DFT results

PBE predicts that V_In⁰ in AlInS₃ (R-3) (supercell of 30 atoms) has a mean outward NN displacement Δr around the defect of 0.025 Å and a displacement d_max of the most displaced host atom of 0.138 Å.
PBE+D3(BJ) predicts that a neutral S vacancy in FeS (P4/nmm) (32-atom cell) has a mean outward NN displacement Δr around the defect of -0.052 Å and a displacement d_max of the most displaced host atom of 0.070 Å.
PBE gives Lu_Ni⁰ in SnNi₄Lu (F-43m) (supercell of 24 atoms) a mean outward NN displacement Δr around the defect of 0.059 Å and a displacement d_max of the most displaced host atom of 0.127 Å.
PBEsol predicts that V_Pt⁰ (site 3 of 3) in NiPt₃Si₄ (Pm) (supercell of 32 atoms) has a mean outward NN displacement Δr around the defect of -0.096 Å and a displacement d_max of the most displaced host atom of 0.245 Å.
PBE+D3(BJ) predicts that V_Hf⁰ (site 3 of 3) in Ti₂Hf₃Se₆Te₄ (P3m1) (supercell of 45 atoms) has a mean outward NN displacement Δr around the defect of 0.262 Å and a displacement d_max of the most displaced host atom of 0.741 Å.
PBEsol gives a neutral Y vacancy in YScInN3 (P3m1) (24-atom cell) a mean outward NN displacement Δr around the defect of 0.138 Å and a displacement d_max of the most displaced host atom of 0.164 Å.
PBEsol predicts that V_Pb⁰ in lead(IV) sulfide (I4/mcm) (supercell of 24 atoms) has a mean outward NN displacement Δr around the defect of 0.025 Å and a displacement d_max of the most displaced host atom of 0.251 Å.
r2SCAN predicts that V_P⁰ (site 2 of 3) in Ga₅P₃AsSb (Cm) (supercell of 30 atoms) has a mean outward NN displacement Δr around the defect of -0.176 Å and a displacement d_max of the most displaced host atom of 0.426 Å.
PBE+D3(BJ) predicts that a neutral Sb-on-Te antisite (site 2 of 5) in BiSb3SeTe5 (Cm) (30-atom cell) has a mean outward NN displacement Δr around the defect of -0.114 Å and a displacement d_max of the most displaced host atom of 0.116 Å.
PBE predicts that a neutral Si-on-Ge antisite (site 2 of 5) in SiGe7 (Amm2) (32-atom cell) has a mean outward NN displacement Δr around the defect of -0.043 Å and a displacement d_max of the most displaced host atom of 0.046 Å.
PBE+D3(BJ) predicts that S_W⁰ (site 2 of 3) in ordered W₀.₇₅Mo₀.₂₅S₂ (Pmm2) (supercell of 24 atoms) has a mean outward NN displacement Δr around the defect of 0.018 Å and a displacement d_max of the most displaced host atom of 0.062 Å.
rev-vdW-DF2 predicts that V_Zn⁰ (3-fold site) in Zn₃GeO₄ (R3m) (supercell of 32 atoms) has a mean outward NN displacement Δr around the defect of 0.056 Å and a displacement d_max of the most displaced host atom of 1.706 Å.